DFT results

r2SCAN+rVV10 predicts that a neutral Co self-interstitial (Co_i) in CaCoOS in No. 36 (32-atom cell, from the pure elements) (remark: doubtful: it includes the strain energy of another functional's geometry) has a formation enthalpy of 2.16 eV.
GW (G₀W₀@PBEsol) gives Cs2CoSeSF in P3m1 a calculated VBM–CBM gap of 1.28 eV.